Computed values

We ran rev-vdW-DF2//r²SCAN+rVV10 on the removal of one surface atom as RhCl(g) on bare Rh(111) following chlorine adsorption, 8.0 × 10¹⁴ cm⁻² Cl added (0.75 nm² cell) (remark: not checked against measurements; an upper bound; r2SCAN+rVV10's magnetism here may be an artefact) and found that its energy required for removal at the least strongly held site found, any ligands being taken from the surface is 5.97 eV.
When the removal of one surface atom as ZrCl4(g) on hydroxylated monoclinic ZrO2(001) surface bearing 7.5 bridging OH/nm², after 5.6 OH/nm² were substituted by Cl (1.07 nm² cell) is calculated with HSE06//r²SCAN+rVV10 (remark: not checked against measurements; an upper bound), the energy required for removal at the least strongly held site found, any ligands being taken from the surface is 2.18 eV.
When the removal of one surface atom as Zr(g) on O adsorbed on clean ZrN(100), coverage 2.4 nm⁻² (0.84 nm² cell) is calculated with r²SCAN+rVV10 (remark: not checked against measurements; a rebuilt layer, which a real surface needn't reach; an upper bound), the energy required for removal at the least strongly held site found, any ligands being taken from the surface is 8.57 eV.
We ran r²SCAN+rVV10 on the removal of one surface atom as TiI4(g) on I adsorbed on clean TiN(100), coverage 11.2 nm⁻² (0.71 nm² cell) (remark: not checked against measurements; a rebuilt layer, which a real surface needn't reach; an upper bound) and found that its energy required for removal at the least strongly held site found, any ligands being taken from the surface is -0.02 eV.
When the removal of one surface atom as AlBr3(g) on bare Al(100) following bromine adsorption, 9.4 × 10¹⁴ cm⁻² Br added (1.27 nm² cell) is calculated with RPBE//r²SCAN+rVV10 (remark: not checked against measurements; a rebuilt layer, which a real surface needn't reach; an upper bound), the energy required for removal at the least strongly held site found, any ligands being taken from the surface is -0.14 eV.
When the removal of one surface atom as CO(g) on diamond(100)-(2×1), with one H on each dimer atom, after adsorbing 2.0 O per nm² (1.01 nm² cell) is calculated with rev-vdW-DF2//r²SCAN+rVV10 (remark: not checked against measurements; a rebuilt layer, which a real surface needn't reach; an upper bound), the energy required for removal at the least strongly held site found, any ligands being taken from the surface is 3.38 eV.
We ran r²SCAN+rVV10 on the removal of one surface atom as AlF3(g) on hydroxylated α-Al2O3(1-102), with 4.1 terminal OH and 4.1 bridging OH per nm², after replacing 8.2 OH per nm² by F (1.22 nm² cell) (remark: not checked against measurements; a rebuilt layer, which a real surface needn't reach; an upper bound; the starting surface has a lower form) and found that its energy required for removal at the least strongly held site found, any ligands being taken from the surface is 5.20 eV.
When the removal of one surface atom as Ru(g) on bare Ru(10-10) following nitrogen adsorption, 8.7 × 10¹⁴ cm⁻² N added (0.92 nm² cell) is calculated with r²SCAN+rVV10 (remark: not checked against measurements; an upper bound; its electronic state is in doubt; r2SCAN+rVV10's magnetism here may be an artefact), the energy required for removal at the least strongly held site found, any ligands being taken from the surface is 7.72 eV.